Simulation summary

According to HSE, Bi4O13Si3Zn (space group P63, no. 173) has a calculated VBM–CBM gap of 4.77 eV. At the Boltzmann equation in PET-MAD, on a structure that the potential relaxed and DFT didn't, with K's mass set to 85.5 level, KInSn3Ge2 (space group Cmc21) (temperature: 300, mass of: K, mass: 85.5) shows a coherence fraction κ_C/κ_L at 300 K (MLIP, BTE, one element's mass changed) of 3.89 %, a 4ph share of the total scattering rate of heat-carrying phonons at 300 K (phonon BTE with an ML potential, mass substitution on one element) of 13.6 %, a phonon mean free path at 50% cumulative lattice thermal conductivity at 300 K (BTE, machine-learning potential, one element's mass changed) of 28.7 nm, a κ_lat(300 K) along the a axis from the BTE with MLIP force constants and mass substitution on one element of 3.07 W/m·K, a MLIP-based phonon thermal conductivity in the b direction at 300 K from Boltzmann transport theory with one element's mass artificially altered of 2.70 W/m·K and a MLIP-based κ_ph parallel to c at 300 K from the Peierls–Boltzmann equation, with one element assigned a different atomic mass of 1.71 W/m·K. At the PBEsol, with HSE06's band energies level, Be3Se4Zn (space group P-43m, no. 215) (carriers: holes) shows a μ_h (best axis, full matrix elements) of 130 cm² V⁻¹ s⁻¹, a weighted hole mobility μ(m*_DOS/m_e)^(3/2) of 140 cm² V⁻¹ s⁻¹, a hole transport lifetime τ_tr of 48 fs, a magnitude of the Seebeck coefficient at a hole concentration of 10¹⁸ cm⁻³ in that model of 450 uV/K, an acoustic scattering fraction of the p-type resistivity ρ_ac/ρ (nearest 5%) of 15 % and a hole DOS effective mass from the HSE06 band structure of 1.03 m₀. At the HSE06 with spin-orbit coupling where it matters, at 300 K level, orthorhombic indium monosulfide (carriers: holes) shows a density of states effective mass of holes calculated with the HSE06 hybrid functional of 0.83 m₀. According to AMSET without the carriers' screening of phonons (r2SCAN's bands fitted to HSE06's, with spin-orbit coupling), Cu3P7Sn (space group P21/m, no. 11) (temperature: 600, bands: hse06, carriers: electrons, doping: 19) has a relative contribution of polar optical phonons to electron scattering in the pure crystal at 600 K of 87 %, a Fröhlich scattering rate for electrons in the pristine material at 600 K of 15.4 per ps, an n-type electrical conductivity from AMSET at a carrier density of 10¹⁹ cm⁻³ and T = 600 K of 254 S/cm and an n-type Seebeck coefficient S (10¹⁹ cm⁻³, 600 K, AMSET) of -344 uV/K. According to r2SCAN+rVV10, the (001) surface of KInSb4 (space group C2) (remark: may be polar) has a surface energy γ of 0.44 J m⁻². At the r2SCAN, for the best-conducting or the mean polarisation level, H12LaNi4Sr3 (space group Im-3m, no. 229) shows a lowest plasmon excitation energy (polarization-averaged or polarized along the best-conducting direction) of 1.36 eV. According to r²SCAN, full-Heusler LuNi2Sn has a mass per unit volume of 10.67 g cm⁻³, an energy relative to competing phases of 46 meV atom⁻¹, a cohesive energy (E_coh) of 4.66 eV/atom and a density of states at the Fermi level of 0.59 per eV per atom. In experiments on AlN (wurtzite, P63mc), the thermal conductivity is 2.5 W/(cm K) (single crystal, 300 K). At the Boltzmann equation in r2SCAN+rVV10 level, 3C-aluminum nitride (temperature: 300, grain: 20) shows a r2SCAN BTE lattice thermal conductivity at 300 K, averaged over x, y and z of 321.52 W/m·K, a minimum over directions of the lattice thermal conductivity κ_l at 300 K from r2SCAN Boltzmann transport of 321.52 W/m·K, a highest-to-lowest directional ratio of lattice thermal conductivity κ_l at 300 K obtained by solving the BTE with r2SCAN force constants of 1.00, a mean relative phonon linewidth at 300 K (BTE, r2SCAN) of 0.17 %, a wave-like tunneling fraction of the lattice thermal conductivity at 300 K from the Boltzmann transport equation with r2SCAN of 0.58 % and an orientationally averaged lattice contribution to the thermal conductivity for a crystallite size of 20 nm at 300 K (vdW-corrected r2SCAN) of 40.1 W/m·K. At the r²SCAN level, ScAlN2 (space group Pna21) (remark: without LO-TO splitting) shows a highest optical phonon frequency at Γ of 746 cm^-1. According to r²SCAN, Au3Cu3Nb2Se8 (space group P222, no. 16) has an atomic volume of 25.1 Å³ per atom. At the r²SCAN level, MgPd2Sn (space group Fm-3m) shows an E_f of -0.67 eV/atom.